Formula  Case  Theory  Remark  log10 of the barrier-crossing rate constant (k in s⁻¹) at 100 °C  log10 of the barrier-crossing rate constant (k in s⁻¹) at 200 °C  log10 of the barrier-crossing rate constant (k in s⁻¹) at 300 °C  log10 of the barrier-crossing rate constant (k in s⁻¹) at 400 °C
amorphous SiO2 with a surface OH density of 4.1 nm⁻²  reaction O-H* + O-B(OEt)2* → (O)2B(OEt)* + EtOH (later ligand exchange; following O-H* + B(OEt)3 → O-B(OEt)2* + EtOH; the grafted B is bonded to one O of the surface), in-plane supercell area of 1.45 nm²  transition-state theory on HSE06-D3(BJ)//r2SCAN+rVV10  r2SCAN+rVV10 missed its lab check on barriers; one patch of a glass that a learned potential made  -0.7  1.8  3.4  4.6